{"formula": "monoclinic HfO2(001) on amorphous SiO2", "case": "interstitial H (charge +1; 4.8 Å into the monoclinic HfO2 from the interface; nearest its centre are H at 0.0 Å, O at 1.0 Å and O at 2.2 Å) in a stack", "xc": "PBEsol on HSE06 geometries", "remark": "atoms' shifts narrowly missed their lab check; one small model of the interface", "initial-state contribution to the defect-induced O 1s binding-energy shift of an atom 1.0 Å from the defect's center [eV]": 1.58, "initial-state contribution to the defect-induced O 1s binding-energy shift of an atom 2.2 Å from the defect's center [eV]": 0.26, "mean initial-state O 1s core-electron binding energy shift (ΔCEBE) induced by the defect on 2 atoms lying 2.3 Å from its centre [eV]": 0.23, "defect-induced initial-state Hf 4f binding-energy shift for one atom 2.5 Å from the defect center (lower-valued of 2 site types at that distance) [eV]": 0.26, "change in Hf 4f binding energy on introducing the defect (initial-state model, single atom, higher in value of 2 kinds of site 2.5 Å from the defect centre) [eV]": 0.36, "initial-state contribution to the defect-induced Hf 4f binding-energy shift of an atom 2.6 Å from the defect's center [eV]": 0.15}
{"formula": "SiO₂/Si(001) stack (structure 3)", "case": "interstitial H (charge -1; 4.5 Å into the amorphous SiO2 from the interface; nearest its centre are H at 0.0 Å, Si at 1.5 Å and O at 2.3 Å) in a stack", "xc": "PBEsol on HSE06 geometries", "remark": "atoms' shifts narrowly missed their lab check; one small model of the interface", "initial-state contribution to the defect-induced O 1s binding-energy shift of an atom 3.7 Å from the defect's center [eV]": -0.39, "initial-state contribution to the defect-induced Si 2p binding-energy shift of an atom 3.7 Å from the defect's center [eV]": -0.39, "initial-state contribution to the defect-induced Si 2p binding-energy shift of an atom 3.8 Å from the defect's center [eV]": -0.52}
{"formula": "model 2 of the amorphous SiO₂/amorphous InGaZnO₄ heterostructure", "case": "O vacancy with added H (charge +3; 0.4 Å into the amorphous InGaZnO4 from the interface; nearest its centre are H at 0.0 Å, O at 1.0 Å and O at 1.8 Å) in a stack", "xc": "PBEsol on HSE06 geometries", "remark": "atoms' shifts narrowly missed their lab check; one small model of the interface; includes a wider rearrangement of the stack; atoms move off their sites; the passivant doesn't stay bonded at the defect", "defect-induced initial-state O 1s binding-energy shift for one atom 3.6 Å from the defect center (lower-valued of 2 site types at that distance) [eV]": 1.22, "change in O 1s binding energy on introducing the defect (initial-state model, single atom, higher in value of 2 kinds of site 3.6 Å from the defect centre) [eV]": 1.85, "initial-state contribution to the defect-induced O 1s binding-energy shift of an atom 3.8 Å from the defect's center [eV]": 0.97}
{"formula": "TiN(001)/m-HfO₂(010)/TiN(001) stack", "case": "C on O's site (2.2 Å into the monoclinic HfO2(010) from the electrode's outer plane; nearest its centre are C at 0.0 Å, Ti at 2.0 Å and Hf at 2.1 Å) in a stack", "xc": "PBEsol on r2SCAN geometries", "remark": "atoms' shifts narrowly missed their lab check; one small model of the interface; the stack has a lower, rebuilt form; includes a wider rearrangement of the stack", "initial-state contribution to the defect-induced O 1s binding-energy shift of an atom 3.3 Å from the defect's center [eV]": -0.32, "initial-state contribution to the defect-induced Ti 2p binding-energy shift of an atom 3.6 Å from the defect's center [eV]": 0.13, "initial-state contribution to the defect-induced O 1s binding-energy shift of an atom 3.6 Å from the defect's center [eV]": 0.50}